Calculations on InGa2P2As (Imm2) with PBEsol+D3(BJ) (remark: doubtful: it includes the strain energy of another functional's geometry) yield a ΔH_f of -0.24 eV per atom.
With MACE-MPA-0+D3(BJ) (machine-learned potential), we obtain for BiSb3Se2Te4 (Cm) a ΔH_f of -0.24 eV per atom.
With MACE-MPA-0 (machine-learned potential), we obtain for Hf4Zr2C3N3 (C2/m) a ΔH_f of -1.32 eV per atom.
Calculations on NaLiNb2O6 (R3) with DFT-PBEsol yield a ΔH_f of -2.60 eV per atom.
With DFT-PBEsol, we obtain for TiNiSi4 (P4/mmm) a ΔH_f of -0.45 eV per atom.
Calculations on Hf2P3I3 (Pm) with PBE+D3(BJ) yield a ΔH_f of -0.57 eV per atom.
Calculations on Ga2PAs (Cm) with revPBE (remark: doubtful: it includes the strain energy of another functional's geometry) yield a ΔH_f of -0.34 eV per atom.
Calculations on cerussite (lead(II) carbonate) with SCAN (remark: doubtful: it includes the strain energy of another functional's geometry) yield a ΔH_f of -1.54 eV per atom. As measured, it has a formation enthalpy of -699.2 kJ/mol (cerussite, 298.15 K).
With PET-OMAD-S (machine-learned potential), we obtain for Zr3Ti2VC6 (C2/m) a ΔH_f of -0.81 eV per atom.
With DFT-PBE, we obtain for MgGeO3 (magnesium metagermanate) (R32) a ΔH_f of -2.08 eV per atom. Experimentally, MgGeO3 (phase not stated) has a formation enthalpy of -1208.3 kJ/mol (298 K).
Calculations on Ga3AlO6 (Cm) with r²SCAN+D4 (remark: doubtful: it includes the strain energy of another functional's geometry) yield a ΔH_f of -2.46 eV per atom.
Calculations on LaOI (lanthanum oxide iodide) (P4/nmm) with PBE+D3(BJ) yield a ΔH_f of -3.02 eV per atom.
Calculations on SnGeSe2 (Pmc2_1) with PET-MAD-S 1.6 (machine-learned potential) (remark: doubtful: it includes the strain energy of another functional's geometry) yield a ΔH_f of -0.31 eV per atom.
With DFT-PBEsol, we obtain for TiNbO4 (Cmmm) a ΔH_f of -2.91 eV per atom.
Calculations on Co2PAs (Pmn2_1) with SevenNet-l3i5 (machine-learned potential) yield a ΔH_f of -0.47 eV per atom.
Calculations on Fe3Pt2Pd3Ni4 (P2/m) with DFT (r2SCAN) (remark: doubtful: it includes the strain energy of another functional's geometry) yield a ΔH_f of -0.17 eV per atom.
Calculations on B1 aluminium nitride with DFT (LDA) (remark: doubtful: it includes the strain energy of another functional's geometry) yield a ΔH_f of -1.84 eV per atom. In the lab, AlN (P63mc) shows a formation enthalpy of -318 kJ/mol (298.15 K).
Calculations on BTaO4 (I41/amd) with DFT-PBE yield a ΔH_f of -2.73 eV per atom.
With DFT (LDA), we obtain for a sheet of Janus SnSSe (P3m1) (1 layer) a ΔH_f of -0.37 eV per atom.
With RPBE, we obtain for WSSe (R3m) (remark: doubtful: it includes the strain energy of another functional's geometry) a ΔH_f of -0.53 eV per atom.
Calculations on Na4SiGeS4O2 (Cm) with SevenNet-l3i5 (machine-learned potential) yield a ΔH_f of -1.34 eV per atom.
With PET-OMat-S+D3(BJ) (machine-learned potential), we obtain for a nanosheet of GeAsSe (Pnna) (number of layers: 1) a ΔH_f of -0.04 eV per atom.
With DFT (r2SCAN), we obtain for Sn2SiGeO8 (Pmmm) a ΔH_f of -1.97 eV per atom.
Calculations on Si4GeSn3 (R3m) with MACE-MPA-0 (machine-learned potential) yield a ΔH_f of 0.14 eV per atom.
With PET-OMat-S (machine-learned potential), we obtain for Mg2AgSn2 (I4_1/amd) a ΔH_f of -0.11 eV per atom.
With PET-MAD-S 1.6 (machine-learned potential), we obtain for CaHgP (P-62m) a ΔH_f of -0.63 eV per atom.
Calculations on In3AuSn (Cm) with DFT-PBEsol yield a ΔH_f of -0.07 eV per atom.
With vdW-DF-cx, we obtain for RbSn3 (P6_3/mmc) (remark: doubtful: it includes the strain energy of another functional's geometry) a ΔH_f of -0.21 eV per atom.
With rev-vdW-DF2, we obtain for ZrCl4 (P2/c) (remark: doubtful: it includes the strain energy of another functional's geometry) a ΔH_f of -1.98 eV per atom. Experiment gives it a formation enthalpy of -230 kcal/mol (298 K).
With PBE+D3(BJ), we obtain for a nanosheet of TiSnSe4 (C2/m) (number of layers: 1) a ΔH_f of -0.57 eV per atom.
With DFT-PBEsol, we obtain for Y4S5O (P21212) a ΔH_f of -2.32 eV per atom.
With DFT-PBEsol, we obtain for Rh2CoCu3Ni2 (Fmm2) (remark: doubtful: it includes the strain energy of another functional's geometry) a ΔH_f of 0.12 eV per atom.